Simulation summary

A (111)-oriented slab of SrF2 (about 10 Å thick, with Cl for the outermost F) was studied in r2SCAN meta-GGA, where its calculated Eg (direct) equals 5.856 eV.
Within HSE06@PBE, the (11-20) face of CsBiF6 [R-3] (4.1 Å film) is found to have a calculated Eg (direct) of 5.347 eV.